Computed values

In4Se3S (space group P63mc) by r²SCAN+rVV10 => average vibrational frequency of the indium atoms 119 cm-1, average vibrational frequency of the selenium atoms 144 cm-1, average vibrational frequency of the sulfur atoms 230 cm-1
SiSeS (space group Ima2) by r²SCAN+rVV10 => average vibrational frequency of the silicon atoms 381 cm-1, average vibrational frequency of the selenium atoms 141 cm-1, average vibrational frequency of the sulfur atoms 257 cm-1
SrBON (space group No. 14) by r2SCAN meta-GGA => average vibrational frequency of the strontium atoms 142 cm-1, average vibrational frequency of the boron atoms 858 cm-1, average vibrational frequency of the oxygen atoms 446 cm-1, average vibrational frequency of the nitrogen atoms 622 cm-1
KOH (space group P21/c) by r2SCAN meta-GGA => average vibrational frequency of the potassium atoms 127 cm-1, average vibrational frequency of the oxygen atoms 270 cm-1, average vibrational frequency of the hydrogen atoms 1680 cm-1
Na4Al3Si3O12I (space group P-43n) by r2SCAN meta-GGA => average vibrational frequency of the sodium atoms 173 cm-1, average vibrational frequency of the aluminum atoms 499 cm-1, average vibrational frequency of the silicon atoms 604 cm-1, average vibrational frequency of the oxygen atoms 509 cm-1, average vibrational frequency of the iodine atoms 52 cm-1
HfS (space group No. 109) by r2SCAN meta-GGA => ⟨ωph⟩ 228 cm-1, first-moment Debye temperature 438 K, largest frequency gap in the phonon band structure 111 cm-1, zero-point energy (ZPE) 42.5 meV atom⁻¹, constant-volume specific heat capacity at 298 K 0.211 kJ/(kg K)
NiCr3(SO4)6 (space group No. 146) by r²SCAN+U => ⟨ωph⟩ 515 cm-1, first-moment Debye temperature 987 K, largest frequency gap in the phonon band structure 211 cm-1, zero-point energy (ZPE) 95.7 meV atom⁻¹, constant-volume specific heat capacity at 298 K 0.678 kJ/(kg K)
Ca2MnTiO6 (space group No. 14) by r²SCAN+U => average vibrational frequency of the calcium atoms 211 cm-1, average vibrational frequency of the manganese atoms 341 cm-1, average vibrational frequency of the titanium atoms 307 cm-1, average vibrational frequency of the oxygen atoms 426 cm-1
Li2CdGeS4 (space group No. 31) by r2SCAN meta-GGA => average vibrational frequency of the lithium atoms 336 cm-1, average vibrational frequency of the cadmium atoms 95 cm-1, average vibrational frequency of the germanium atoms 212 cm-1, average vibrational frequency of the sulfur atoms 243 cm-1
K2NaInP2 (space group No. 72) by r²SCAN+rVV10 => average vibrational frequency of the potassium atoms 104 cm-1, average vibrational frequency of the sodium atoms 179 cm-1, average vibrational frequency of the indium atoms 119 cm-1, average vibrational frequency of the phosphorus atoms 211 cm-1
RbCrCl3 (space group No. 2) by r²SCAN+U+rVV10 => average vibrational frequency of the rubidium atoms 60 cm-1, average vibrational frequency of the chromium atoms 183 cm-1, average vibrational frequency of the chlorine atoms 161 cm-1
TlSrVO4 (space group No. 19) by r2SCAN meta-GGA => average vibrational frequency of the thallium atoms 57 cm-1, average vibrational frequency of the strontium atoms 123 cm-1, average vibrational frequency of the vanadium atoms 414 cm-1, average vibrational frequency of the oxygen atoms 388 cm-1
D022 VPt3 (space group No. 139) by r2SCAN meta-GGA => average vibrational frequency of the vanadium atoms 198 cm-1, average vibrational frequency of the platinum atoms 122 cm-1
tetragonal Pb3O4 by r2SCAN meta-GGA => average vibrational frequency of the lead atoms 103 cm-1, average vibrational frequency of the oxygen atoms 360 cm-1
Na2Ni3(PO4)2(OH)2 (space group No. 12) by r²SCAN+U => average vibrational frequency of the sodium atoms 139 cm-1, average vibrational frequency of the nickel atoms 229 cm-1, average vibrational frequency of the hydrogen atoms 1706 cm-1, average vibrational frequency of the phosphorus atoms 633 cm-1, average vibrational frequency of the oxygen atoms 499 cm-1
LiNbO3-type LiOsO3 by r2SCAN meta-GGA => average vibrational frequency of the lithium atoms 371 cm-1, average vibrational frequency of the osmium atoms 192 cm-1, average vibrational frequency of the oxygen atoms 457 cm-1